When a neutral S interstitial in Hf3PtS4Te4 [P2/m] (24-atom cell) is calculated with DFT (LDA), the density of states within about 0.4 eV of the Fermi level is 0.269 states/eV per atom.